DFT results

When a neutral vacancy on the selenium sublattice (site 2 of 3) in a sheet of As₂Se₃ (supercell of 30 atoms, under arsenic-rich conditions) is calculated with DFT (PBE) (remark: doubtful), the formation energy is 1.2 eV.